DFT results

AlCdZr$_3$ (Cmcm, no. 63)
functional: DFT-r2SCAN
magnetic moment: 0.0 μ_B/atom

filled skutterudite Ir$_4$BaAs$_{12}$
functional: DFT-r2SCAN
magnetic moment: 0.0 μ_B/atom

Mo$_3$B (Cmcm, no. 63)
functional: DFT-PBEsol
magnetic moment: 0.0 μ_B/atom

ZrInSe$_2$ (R-3m, no. 166)
functional: r2SCAN+rVV10
magnetic moment: 0.0 μ_B/atom

AuLiNa$_2$Se$_2$ (Ibam, no. 72)
functional: DFT-r2SCAN
magnetic moment: 0.0 μ_B/atom

SnO (stannous oxide) (Pmc2$_1$, no. 26)
functional: optB86b-vdW
magnetic moment: 0.0 μ_B/atom

VScC$_2$ (P-6m2, no. 187)
functional: DFT (LDA)
magnetic moment: 0.0 μ_B/atom

Zr$_6$P$_2$O (C2/m, no. 12)
functional: r2SCAN+rVV10
magnetic moment: 0.0 μ_B/atom

RbYZnS3 (Cmcm)
functional: r2SCAN+rVV10
magnetic moment: 0.0 μ_B/atom

BiSbI$_2$ (C2/m, no. 12)
functional: r2SCAN+rVV10
magnetic moment: 0.0 μ_B/atom

Pt$_3$C$_2$O$_2$ (P-31m, no. 162)
functional: DFT-PBEsol
magnetic moment: 0.0 μ_B/atom

HfRb$_2$Ge$_3$O$_9$ (P6$_3$/m, no. 176)
functional: DFT-r2SCAN
magnetic moment: 0.0 μ_B/atom

HfZrOCl2 (P3m1)
functional: optB86b-vdW
magnetic moment: 0.0 μ_B/atom

Bi$_2$Pt$_2$PdTe$_2$ (R3m, no. 160)
functional: r2SCAN+rVV10
magnetic moment: 0.0 μ_B/atom

PtBaNaH$_5$ (Imm2, no. 44)
functional: DFT-r2SCAN
magnetic moment: 0.0 μ_B/atom

CaRh2Si2 (I4/mmm)
functional: DFT-PBEsol
magnetic moment: 0.0 μ_B/atom

LiF (lithium fluoride) (P4/mmm, no. 123)
functional: DFT-r2SCAN
magnetic moment: 0.0 μ_B/atom

Pd$_2$HgSe$_3$ (R-3m, no. 166)
functional: r2SCAN+rVV10
magnetic moment: 0.0 μ_B/atom

RuTc$_2$Si$_2$ (I4/mmm, no. 139)
functional: DFT-r2SCAN
magnetic moment: 0.0 μ_B/atom

KIn(SO4)2 (R-3)
functional: DFT-r2SCAN
magnetic moment: 0.0 μ_B/atom

MgKP (P6$_3$/mmc, no. 194)
functional: r2SCAN+rVV10
magnetic moment: 0.0 μ_B/atom

SrTaN2 (P21/m)
functional: DFT-r2SCAN
magnetic moment: 0.0 μ_B/atom

SnTe (Pm-3m)
functional: r2SCAN+rVV10
magnetic moment: 0.0 μ_B/atom

Cd$_3$LaTlSe$_5$ (P3m1, no. 156)
functional: r2SCAN+rVV10
magnetic moment: 0.0 μ_B/atom